Simulation summary

Q: What does r2SCAN meta-GGA give for the (116) surface of Sr2Rh3P3 (Immm)?
A: The specific surface energy is 0.89 J/m2.

Q: What does r2SCAN meta-GGA give for the (11-22) face of Zr5Sb3P (P63/mcm)?
A: The specific surface energy is 1.10 J/m2.

Task: estimate the r2SCAN meta-GGA result for NaBa3SbO6 (R-3c).
Answer: G 44 GPa and elastic modulus (E) 113 GPa

Task: estimate the r2SCAN meta-GGA result for the (121) face of RaSr7Cu16Si8Se32 (I222).
Answer: specific surface energy 0.37 J/m2

Task: estimate the the study of adsorption in HSE06 (starting from r²SCAN's structures) result for the (001) face of zirconium aluminum germanide (Zr4AlGe7) (I-4m2).
Answer: HSE06 ΔE_ads(H) 0.32 eV, HSE06 adsorption energy of OH -0.255 eV and ΔE_ads(H) − ΔE_ads(OH) (HSE06) 0.58 eV

Q: What does r2SCAN meta-GGA give for LiGeAsTe (Pca21)?
A: The ρ_calc is 4.43 g/cc, the energy relative to competing phases is 57 meV/atom and the cohesive energy (E_coh) is 3.08 eV/atom.

Q: What does r²SCAN+rVV10 give for Sr2TeS (P4/mmm)?
A: The G is 28 GPa and the elastic modulus (E) is 69 GPa.

Task: estimate the r2SCAN meta-GGA result for a neutral O vacancy in WO3 (P21/c).
Answer: vacancy-induced change in total magnetic moment 0.00 μB

Task: estimate the the study of adsorption in HSE06 (starting from r²SCAN's structures) result for the (11-23) face of hafnium nitride (Hf3N) (R-3c).
Answer: HSE06 ΔE_ads(H) -1.50 eV

Task: estimate the r²SCAN+rVV10 result for Pb2CdO2Br2 (C2/m).
Answer: mean atomic volume 22.9 A^3/atom

Task: estimate the r2SCAN meta-GGA result for scandium cobalt boride (Sc2Co5B4) (Pbam).
Answer: heat of formation -0.40 eV/atom

Task: estimate the r2SCAN meta-GGA result for titanium tin oxide (TiSnO4) (Cmmm).
Answer: net magnetization 0.00 μB per atom